Calculated properties

formula & space group & system & method & result \\
\hline
tetragonal ordered Cu$_4$Si$_{0.5}$Ge$_{0.5}$ & P4/m, #83 & - & HSEsol & near-Fermi-level density of states (DOS, window half-width ≈ 0.4 eV) 0.189 states/eV per atom; ω$_{max}$(Γ) of the simulation cell 285.9 1/cm; ΔE$_{mix}$ vs. C2/m Cu$_4$Ge and C2/m Cu$_4$Si 0.868 meV/atom \\
monoclinic Cu$_4$Au$_8$Ba & C2/m, #12 & - & HSE06 & near-Fermi-level density of states (DOS, window half-width ≈ 0.4 eV) 0.200 states/eV per atom \\
tetragonal Cr$_2$B & I4/mcm, #140 & - & r²SCAN+rVV10 & near-Fermi-level density of states (DOS, window half-width ≈ 0.4 eV) 0.743 states/eV per atom \\
rhombohedral BiY$_8$Te$_4$Se$_3$ & R-3m, #166 & phosphorus incorporated on the selenium sublattice, substitution level 1/6 & PBEsol & near-Fermi-level density of states (DOS, window half-width ≈ 0.4 eV) 0.439 states/eV per atom \\
ZrPd2Sb & P63/mmc & - & r²SCAN+SOC & near-Fermi-level density of states (DOS, window half-width ≈ 0.4 eV) 0.515 states/eV per atom \\
monoclinic BiLa$_4$As$_2$Te & P2/m, #10 & - & BEEF-vdW & near-Fermi-level density of states (DOS, window half-width ≈ 0.4 eV) 0.397 states/eV per atom \\
cubic RhLaBa$_2$O$_6$ & Fm-3m, #225 & sulfur incorporated on the oxygen sublattice, substitution level 1/18 & PBEsol & near-Fermi-level density of states (DOS, window half-width ≈ 0.4 eV) 0.434 states/eV per atom; spin polarization around the Fermi energy -43.27 %; net magnetic moment of the simulation cell (spin only) 5.969 μ_B; largest on-site spin moment 0.969 μ_B \\
trigonal Ga$_6$Nb$_{10}$C & P-31m, #162 & titanium incorporated on the niobium sublattice (site 1 of 3), substitution level 1/30 & mTASK & near-Fermi-level density of states (DOS, window half-width ≈ 0.4 eV) 0.501 states/eV per atom \\